At the HSE06 level, Na₃Gd(CO₃)₃ [Ama2] shows a computed band-gap energy of 6.76 eV.

At the r2SCAN+rVV10 level, sodium uranium iodide (NaUI₄) [C2/m] shows a computed band-gap energy of 0.75 eV.

According to r2SCAN, V₆Cr₅Ni intermetallic [Immm] has a computed band-gap energy of 0.00 eV.

At the HSE06 level, potassium chromium chloride (KCr₂Cl₆) [P-31m] shows a computed band-gap energy of 0.57 eV.